First-principles data

Compound & Space group & Case & Functional & Remark & Result & measured \\
\hline
TiMn2O6 & P-31m & (10-10) surface, 4.1 Å film & PBEsol+SOC & not the ground state & workfunction 5.63 eV & - \\
Hf3Mo2Pd & Cmmm & - & DFT (PBEsol) & - & calculated energy band gap 0.00 eV & - \\
MgScPd₄Ga₂ & R3̄m & - & DFT (PBEsol) & - & mean density of states in a window of roughly ±0.4 eV centred on E_F 0.448 states/eV per atom & - \\
Y4ScS5 & I4/mmm & neutral S vacancy (next to 6 Y), 50-atom cell, from the pure elements & r2SCAN+SOC & doubtful: it includes the strain energy of another functional's geometry & E_form 4.44 eV & - \\
Au₄In₄SnBi₃ & Pm & - & r2SCAN meta-GGA & - & aggregate shear-wave velocity V_S 1.013 km s⁻¹; Debye temperature from elastic constants 115.1 K & - \\
Ba9Ga4 & I4/m & (101) surface, 10.4 Å film & r2SCAN+SOC & doubtful: it includes the strain energy of another functional's geometry & surface energy per unit area 0.32 J/m^2 & - \\
USbBi & P4/nmm & Cd replacing Bi, 1 out of 8 & r2SCAN meta-GGA & doubtful: it includes the strain energy of another functional's geometry & substitutional energy -0.58 eV & - \\
Pb₃CdTeSe₃ & P4mm & - & PET-OMAD-S (machine-learned potential) & - & V/N 28.3 A^3/atom & - \\
Sn₄S₆SeTe & R3m & neutral Te interstitial, 24-atom host supercell, chemical potentials taken from the elemental phases & AM05 & doubtful: it includes the strain energy of another functional's geometry & E_form 1.01 eV & - \\
Fr₂AgBiI₆ & Fm3̄m & Sn replacing Bi, 1 out of 4 & DFT (PBEsol) & doubtful & substitutional energy -0.06 eV & - \\
SrNi₃Si₂ & P6₃/mmc & neutral Ni antisite on the Si site, 36-site supercell & HSE12s & - & mean density of states in a window of roughly ±0.4 eV centred on E_F 0.369 states/eV per atom & - \\
Zr₅MnSb₂ & I4/mcm & (100) face, 11.0 Å thin film & HSE06 hybrid DFT & - & calculated energy band gap 0.00 eV & - \\
Tb₂Co₂Al & Immm & (100) face, 4.0 Å thin film & DFT (PBEsol) & - & net spin moment 2.46 μB/atom & - \\
Pd₁₄ZnAl & P4/mmm & - & WC & - & mean density of states in a window of roughly ±0.4 eV centred on E_F 1.118 states/eV per atom & - \\
HgZn3STe3 & Amm2 & (010) surface, 12.7 Å film & HSE06 hybrid DFT & - & ionization potential 5.68 eV & - \\
1T-NbS2 & P-3m1 & N substituting for S, 1 in 18 & SevenNet-l3i5 (machine-learned potential) & doubtful: it includes the strain energy of another functional's geometry & substitutional energy 1.03 eV & - \\
D03 Fe₃Al & - & - & DFT-LDA & - & mean density of states in a window of roughly ±0.4 eV centred on E_F 1.149 states/eV per atom; spin polarisation near the Fermi level -0.22 %; max. atomic spin moment m_s 2.237 μ_B & ordered moment = 1.46 μB (for Fe, Fe II site, average) \\
GeTe & - & sheet & DFT (PBEsol) & - & conduction band minimum below the vacuum level 3.62 eV & - \\
SrNiAl2 & Cmcm & Sn substituting for Al, 1 in 16 & rev-vdW-DF2 & doubtful: it includes the strain energy of another functional's geometry & substitutional energy 0.15 eV & - \\
AcFBrI & R3m & sheet, 3 layers & r2SCAN+D3(BJ)+SOC & - & calculated E_g^dir 3.593 eV & - \\
PdNiP & P4/nmm & - & MACE-MPA-0 (machine-learned potential) & - & lowest zone-center optical phonon frequency (negative if imaginary) 67.07 cm-1 & - \\
Sc₂HfFe₉ & R3̄m & neutral missing Fe atom (site 2 of 3), 36-site supercell & PBEsol+DMFT & - & largest long-lived d-shell local moment in the paramagnetic state 1.068 μ_B; maximum equal-time d-shell moment 2.035 μ_B & - \\
Nb₂WMo₈ & C2/m & (001) face, 6.8 Å thin film & r2SCAN meta-GGA & - & surface energy per unit area 3.32 J/m^2 & - \\
Pd7B3 & P63mc & neutral B vacancy, 40-atom cell & DFT (PBEsol) & - & mean density of states in a window of roughly ±0.4 eV centred on E_F 0.371 states/eV per atom & - \\